Computed values

Q: What does r²SCAN+D3(BJ) give for LiSi [P3m1]?
A: The density of states within about 0.2 eV of the Fermi level is 0.067 states/eV per atom.

Task: estimate the PBEsol result for Ti₂VSn [P4/mmm, #123].
Answer: density of states within about 0.2 eV of the Fermi level 0.807 states/eV per atom, mean Fermi velocity 2.972 10⁵ m/s, shear modulus (Hill average) 60.51 GPa, Young's modulus (Hill average) 157.9 GPa, elastic constant C11 193.7 GPa and elastic constant C12 112.3 GPa

Task: estimate the PBEsol result for Mn₃FeAl₄ [P4/mmm, #123].
Answer: density of states within about 0.2 eV of the Fermi level 0.739 states/eV per atom, spin polarisation near the Fermi level -50.80 % and largest spin moment on one atom 2.037 μB

Q: What does r²SCAN give for NbMoPt₄ [Pmmm, #47]?
A: The density of states within about 0.2 eV of the Fermi level is 0.560 states/eV per atom.

Q: What does r²SCAN give for ZrFeRhGa [F-43m] (-0.75% biaxial strain in the (001) plane)?
A: The density of states within about 0.2 eV of the Fermi level is 0.098 states/eV per atom, the energy relative to the unstrained cell is 1.759 meV/atom and the mean in-plane stress, positive in tension is -2.595 GPa.

Task: estimate the PBEsol result for NiCuTe [F4̄3m, #216] (external pressure of 15 GPa).
Answer: density of states within about 0.2 eV of the Fermi level 0.428 states/eV per atom and mean Fermi velocity 7.068 10⁵ m/s

Q: What does HSE06 give for HfGe [P6₃/mmc, #194]?
A: The density of states within about 0.2 eV of the Fermi level is 0.091 states/eV per atom.

Task: estimate the PBEsol result for Sr2NiP [Amm2].
Answer: density of states within about 0.2 eV of the Fermi level 0.734 states/eV per atom, mean Fermi velocity 2.370 10⁵ m/s, shear modulus (Hill average) 22.27 GPa, Young's modulus (Hill average) 56.80 GPa, Drude plasma energy (mean over directions) 2.556 eV and resistivity times mean free path, ρλ (mean over directions) 22.14 10⁻¹⁶ Ω m²

Task: estimate the PBEsol result for Ta₅W [C2/m, #12].
Answer: density of states within about 0.2 eV of the Fermi level 1.109 states/eV per atom

Q: What does PBEsol give for HfNb₂C₃ [P3̄m1, #164]?
A: The density of states within about 0.2 eV of the Fermi level is 0.305 states/eV per atom, the shear modulus (Hill average) is 211.1 GPa, the Young's modulus (Hill average) is 511.5 GPa, the elastic constant C11 is 562.2 GPa, the elastic constant C12 is 137.9 GPa and the elastic constant C13 is 181.5 GPa.

Q: What does PBEsol+SOC give for TaNbFe [Imma]?
A: The density of states within about 0.2 eV of the Fermi level is 1.077 states/eV per atom.

Q: What does BLYP give for AuSn₂ [C2/c, #15]?
A: The density of states within about 0.2 eV of the Fermi level is 0.417 states/eV per atom.